First-principles data

## Sr2PtGa10 (space group I4/mmm)
r²SCAN results
wavelength at the reflectance minimum: 730 nm
minimum reflectance of the dip: 54 %

## BaRhAl4 (space group Pmma)
r²SCAN results
wavelength at the reflectance minimum: 610 nm
minimum reflectance of the dip: 47 %

## InZr5S8 (space group C2/m)
r²SCAN results
wavelength at the reflectance minimum: 580 nm
minimum reflectance of the dip: 19 %

## LaPdZn2In (space group Imm2)
r²SCAN results
wavelength at the reflectance minimum: 430 nm
minimum reflectance of the dip: 44 %

## HfFe4Zn (space group F-43m)
r²SCAN results
wavelength at the reflectance minimum: 620 nm
minimum reflectance of the dip: 53 %

## Pt3Ga7 (space group Im-3m)
r²SCAN results
wavelength at the reflectance minimum: 430 nm
minimum reflectance of the dip: 48 %

## Sr9Sb3N2 (space group P-3m1)
r2SCAN+rVV10 results
wavelength at the reflectance minimum: 690 nm
minimum reflectance of the dip: 13 %

## TaFe2Zn (space group Fm-3m)
r²SCAN results
wavelength at the reflectance minimum: 480 nm
minimum reflectance of the dip: 44 %

## Ti3Ru2Sn3 (space group P-62m)
r²SCAN results
wavelength at the reflectance minimum: 450 nm
minimum reflectance of the dip: 54 %

## MoMnRuAl (space group F-43m)
r²SCAN results
wavelength at the reflectance minimum: 520 nm
minimum reflectance of the dip: 52 %

## Y5NiPb3 (space group P6_3/mcm)
r²SCAN results
wavelength at the reflectance minimum: 580 nm
minimum reflectance of the dip: 44 %

## Lu2Sc3S6 (space group C2/m)
r²SCAN results
wavelength at the reflectance minimum: 520 nm
minimum reflectance of the dip: 7 %